DFT results

Ba3Ru2O7 (space group I4/mmm, tetragonal); r2SCAN; spin polarisation of current -59 %